Calculated properties

HSE06 gives selenium replacing nitrogen (Se_N) in β-silicon nitride (P6_3/m) (on the N site with 3 Si neighbours at a mean 1.73 Å, net spin 1 μB at charge +2 and 0 μB at charge +1, in a metastable form at charge +1) a configuration-coordinate difference ΔQ between the q = +2 and q = +1 equilibrium geometries of 1.21 amu^½ Å and a maximum ionic displacement between the +2 and +1 charge states of 0.16 Å. HSE06 predicts that Ni on Hf's site in monoclinic HfO2 (P21/c) (net spin 2 μB at charge +2 and 1 μB at charge +1) (remark: the same atoms are lower as another defect) has a configuration-coordinate difference ΔQ between the q = +2 and q = +1 equilibrium geometries of 2.99 amu^½ Å and a maximum ionic displacement between the +2 and +1 charge states of 0.14 Å. DD-r²SCAN gives a substitutional molybdenum atom (Mo_Si) in diamond cubic silicon (Fd-3m) (net spin 2 μB at charge 0 and 1 μB at charge -1) a configuration-coordinate difference ΔQ between the q = 0 and q = -1 equilibrium geometries of 0.64 amu^½ Å and a maximum ionic displacement between the 0 and -1 charge states of 0.04 Å. HISS gives interstitial N in wurtzite GaN (P63mc) (net spin 1 μB at charge +2 and 2 μB at charge +1) a configuration-coordinate difference ΔQ between the q = +2 and q = +1 equilibrium geometries of 2.62 amu^½ Å and a maximum ionic displacement between the +2 and +1 charge states of 0.22 Å. HSE06 gives an oxygen-site vacancy (V_O) in IGZO (P2/m) (with its cations ordered, on the O site with 3 In + 1 Zn neighbours at a mean 2.12 Å, net spin 0 μB at charge +2 and 1 μB at charge +1, in a metastable form at charge +2) (remark: one charge is never the lowest (negative U)) a configuration-coordinate difference ΔQ between the q = +2 and q = +1 equilibrium geometries of 5.74 amu^½ Å and a maximum ionic displacement between the +2 and +1 charge states of 0.48 Å. r2SCAN predicts that the magnesium-tin pair (Mg_Si–Sn_Si) in quartz (silica) (P3_221) (net spin 0 μB at charge 0 and 1 μB at charge -1) (remark: it has rearranged away from the named sites) has a configuration-coordinate difference ΔQ between the q = 0 and q = -1 equilibrium geometries of 12.01 amu^½ Å and a maximum ionic displacement between the 0 and -1 charge states of 1.00 Å. HSE06 predicts that a substitutional copper atom (Cu_Ge) in diamond-cubic germanium (net spin 2 μB at charge -1 and 1 μB at charge -2) (remark: the spin is unsure) has a configuration-coordinate difference ΔQ between the q = -1 and q = -2 equilibrium geometries of 2.12 amu^½ Å and a maximum ionic displacement between the -1 and -2 charge states of 0.08 Å. r2SCAN predicts that Mn on Si's site in 4H-SiC (P63mc) (on the quasi-cubic site of Si, net spin 3 μB at charge 0 and 4 μB at charge -1) has a configuration-coordinate difference ΔQ between the q = 0 and q = -1 equilibrium geometries of 0.71 amu^½ Å and a maximum ionic displacement between the 0 and -1 charge states of 0.09 Å. r2SCAN predicts that copper replacing hafnium (Cu_Hf) in ordered Hf0.5Zr0.5O2 (Pc) (net spin 3 μB at charge 0 and 2 μB at charge -1) (remark: the same atoms are lower as another defect; the spin is unsure) has a configuration-coordinate difference ΔQ between the q = 0 and q = -1 equilibrium geometries of 2.72 amu^½ Å and a maximum ionic displacement between the 0 and -1 charge states of 0.17 Å. HSE06 predicts that an O vacancy near the interface of Si2N2O on Si(001) (2.8 Å into the amorphous Si2N2O from interface 2, at a site bonded to 2 Si) (remark: one site in one model; one charge is only metastable; this method missed its lab check; includes rebonding) has a configuration-coordinate difference ΔQ between the +1 and 0 charge states of 11.4 amu^½ Å. DD-r²SCAN predicts that interstitial iridium (Ir_i) in α-alumina (R-3c) (net spin 0 μB at charge -1 and 1 μB at charge -2) (remark: the same atoms are lower as another defect) has a configuration-coordinate difference ΔQ between the q = -1 and q = -2 equilibrium geometries of 9.18 amu^½ Å and a maximum ionic displacement between the -1 and -2 charge states of 1.23 Å. HSE06 gives an O vacancy near the interface of HfO2/SiO2 on Si(001) (3.5 Å into the amorphous HfO2 from interface 2, the first interface of SiO2 with HfO2, at a site bonded to 3 Hf) (remark: one site in one model; a metastable level; the glass itself may hold the carrier; a nearby site is lower; a lower state of another sort isn't counted; this method missed its lab check) a configuration-coordinate difference ΔQ between the +1 and 0 charge states of 3.6 amu^½ Å.